First-principles data

HSE06 on r2SCAN geometries gives an In atom (neighbours O at 2.06, 2.12, 2.15 and 2.16 Å; nearest metal Zn at 2.82 Å; 2.1 Å from the defect) at an O vacancy with one H 3.0 Å away (charge 0; as H on metal; the missing O was bonded to 1 In, 1 Ga and 1 Zn; the metals nearest to the vacant site are Zn at 1.7 Å, In at 2.1 Å, Ga at 2.5 Å, Zn at 3.2 Å and Zn at 3.5 Å) in a-InGaZnO4 (cooling rate 270 K/ps) (remark: not checked against measurements; a learned potential made the glass; this method's Ga and In couplings were 30 to 70% too small in two measured radicals; the isotropic part lacks core polarization; this form is never the stable one in HSE06) an isotropic hyperfine constant A_iso of ¹¹⁵In of 1191 MHz, a ¹¹⁵In hyperfine interaction along the principal axis of weakest coupling of 1120 MHz, a ¹¹⁵In A-tensor principal value (middle by absolute value) of 1132 MHz and a principal hyperfine parameter Aii of ¹¹⁵In (largest in magnitude) of 1321 MHz.